DFT results

formula  space group  theory  heat of formation [eV atom⁻¹]
Li2TaNbS6  No. 146  PBE  -1.0
Ba3HfSn2O9  P4/mmm  PBE  -2.6
BiAsSeTe2  No. 160  LDA  -0.2
Ta2Mo2S7Se  No. 156  PBE+D3(BJ)  -1.0